CsZnTaTe4 (I-4) by HSE06 => calculated band gap 2.05 eV
TlBiTi2O6 (P4/mmm) by r²SCAN+rVV10 => calculated band gap 2.43 eV
γ-aluminium oxide hydroxide (Cmc2_1) by HSE06 => calculated band gap 7.35 eV
BiAlTe (R-3m) by HSE06+D3 => calculated band gap 0.18 eV
SmSI-type hafnium chloronitride by HSE06 => calculated band gap 3.22 eV [lab value: band gap = 3.5 eV (β, indirect, approximate)]
Ca1 Pb1 Sn1 (Cmcm) by r²SCAN => calculated band gap 0.00 eV
Pb1 S4 Sb2 (R-3m) by HSE06 => calculated band gap 0.96 eV [lab value: Pb1 S4 Sb2 (zinkenite, F5_6 orthorhombic, Pnma): band gap = 1.13 eV (300 K, photoconductivity spectra)]
F6 In1 Rb1 Sn2 (Fm-3m) by HSE06 => calculated band gap 1.36 eV
B1 cadmium(II) selenide by HSE06 => calculated band gap 0.35 eV [lab value: CdSe (hexagonal, P63mc): band gap = 1.74 eV]
Au1 Ca1 O6 Pb2 (Cmmm) by PBEsol => calculated band gap 0.00 eV
Na1 S3 Sb1 Sn1 (P3m1) by PBE => calculated band gap 0.53 eV
F6 Ge1 Hg1 Rb1 (I4/mmm) by HSE06 => calculated band gap 5.07 eV